Computed values

* TaLaN2O (Fmmm, #69): SCAN calculated bandgap energy 0.9 eV [expt.: TaLaN2O (perovskite): optical gap = 2.0 eV (powder, from absorption onset wavelength, diffuse reflectance)]
* Te (Pm-3m), +1% biaxial strain in the (001) plane: rSCAN calculated bandgap energy 0.0 eV [expt.: unstrained Te (P3121): band gap = 0.33 eV (298 K)]
* ordered Cd0.5Zn0.5Te (R3m, #160), +2% (0001) biaxial strain, out-of-plane dimension fixed: HSE06@PBE calculated bandgap energy 1.2 eV
* InAlSeTe (P3m1): GW (G₀W₀@PBE) calculated bandgap energy 1.1 eV